{"formula": "In-Ga-Zn oxide (amorphous, 1:1:2 metal atomic ratio)", "case": "Zn atom (bonded to 4 O; 3.38 Å from the defect) at an O vacancy holding one H (charge -1; as H on metal; the missing O was bonded to 1 In, 1 Ga and 2 Zn; nearest metals Zn at 2.0 Å, Ga at 2.0 Å, In at 2.1 Å, Zn at 2.3 Å and Zn at 3.4 Å)", "xc": "r2SCAN meta-GGA", "remark": "not checked against measurements; a learned potential made the glass; it may ionize in a larger cell; metals trap two of the electrons, and in HSE06 such forms are almost never as stable as charge +1; without the cell's charged background, about 0.2 eV higher per unit of positive charge; with the core hole its sign may differ", "initial-state Zn 1s binding energy relative to the average for zinc in the defect-free film [eV]": -0.13, "change in the atom's initial-state Zn 1s binding energy on introducing the defect [eV]": 0.04}